Compound, Symmetry, Method, Result
Be2YTaSi2, P-3m1, PET-OMat-S (machine-learned potential), shear modulus (Hill average) 112.8 GPa; Young's modulus (Hill average) 263.9 GPa; elastic constant C11 305.2 GPa; elastic constant C12 56.93 GPa; elastic constant C13 67.19 GPa; elastic constant C33 215.2 GPa
InSbSeTe2, R3m, PET-MAD-S 1.6+D3(BJ) (machine-learned potential), shear modulus (Hill average) 6.36 GPa; Young's modulus (Hill average) 17.83 GPa; elastic constant C11 59.27 GPa; elastic constant C12 39.25 GPa; elastic constant C13 16.93 GPa; elastic constant C33 33.00 GPa
FeNiSe2, P-3m1, MACE-MPA-0 (machine-learned potential), shear modulus (Hill average) 19.38 GPa; Young's modulus (Hill average) 52.70 GPa; elastic constant C11 100.0 GPa; elastic constant C12 63.27 GPa; elastic constant C13 37.19 GPa; elastic constant C33 93.66 GPa
AlIn3Sb3As, R3m, DFT (PBEsol), shear modulus (Hill average) 22.22 GPa; Young's modulus (Hill average) 57.53 GPa; highest zone-centre vibration of the computed cell 303.6 cm⁻¹; energy of mixing from AlIn3As4 and AlIn3Sb4 in the P-43m structure 16.31 meV/atom; Poisson's ratio (Hill average) 0.295; Vickers hardness (empirical estimate) 3.355 GPa
InAlS2O, C2, MACE-MPA-0 (machine-learned potential), shear modulus (Hill average) 22.95 GPa; Young's modulus (Hill average) 61.97 GPa; highest zone-centre vibration of the computed cell 583.8 cm⁻¹; energy of mixing from InAlO3 and InAlS3 in the R32 structure 104.0 meV/atom; Poisson's ratio (Hill average) 0.350; longitudinal speed of sound in a polycrystal 4.845 km/s
TaNbO3, Cm, PET-MAD-S 1.6 (machine-learned potential), shear modulus (Hill average) 103.7 GPa; Young's modulus (Hill average) 263.2 GPa; Poisson's ratio (Hill average) 0.269; longitudinal speed of sound in a polycrystal 5.935 km/s; transverse speed of sound in a polycrystal 3.338 km/s; elastic Debye temperature 490.1 K
Ta3NbN4, Pm, MACE-MPA-0 (machine-learned potential), shear modulus (Hill average) 46.28 GPa; Young's modulus (Hill average) 130.1 GPa; Poisson's ratio (Hill average) 0.405
AgCrSeTe, R3m, DFT (LDA), shear modulus (Hill average) 23.70 GPa; Young's modulus (Hill average) 63.63 GPa; elastic constant C11 82.55 GPa; elastic constant C12 38.48 GPa; elastic constant C13 64.57 GPa; elastic constant C33 168.1 GPa
In2GaBAl4N8, Cm, PET-OMAD-S (machine-learned potential), shear modulus (Hill average) 92.81 GPa; Young's modulus (Hill average) 238.1 GPa; highest zone-centre vibration of the computed cell 809.8 cm⁻¹; energy of mixing from InGaAl2N4 and InBAl2N4 in the Pm structure 18.41 meV/atom
NbCoPb, F-43m, MACE-MPA-0 (machine-learned potential), shear modulus (Hill average) 68.88 GPa; Young's modulus (Hill average) 182.3 GPa; elastic constant C11 291.0 GPa; elastic constant C12 112.0 GPa; elastic constant C44 57.75 GPa
Ti4CrMoN6, C2/m, MACE-MPA-0 (machine-learned potential), shear modulus (Hill average) 116.2 GPa; Young's modulus (Hill average) 302.3 GPa; highest zone-centre vibration of the computed cell 544.7 cm⁻¹; Poisson's ratio (Hill average) 0.301; longitudinal speed of sound in a polycrystal 8.091 km/s; transverse speed of sound in a polycrystal 4.318 km/s
Pb2TeS, P4/mmm, PET-OMat-S (machine-learned potential), shear modulus (Hill average) 22.66 GPa; Young's modulus (Hill average) 58.53 GPa; energy of mixing from PbS and PbTe in the Fm-3m structure 76.91 meV/atom; Poisson's ratio (Hill average) 0.291; longitudinal speed of sound in a polycrystal 3.192 km/s; transverse speed of sound in a polycrystal 1.732 km/s